Simulation summary

Task: estimate the rev-vdW-DF2 result for the reaction Ru(cymene)(chd)* → Ru(cymene)* + chd* on Ru(10-15) (chd: 1,3-cyclohexadiene, cymene: p-cymene).
Answer: Ru-C distance in the transition state (breaking bond) 3.18 Å, magnitude of the transition state's imaginary frequency (rigid slab) 114 cm-1, net Bader charge on the adsorbate in the transition state -0.58 e and zero-point correction to the forward barrier 0.01 eV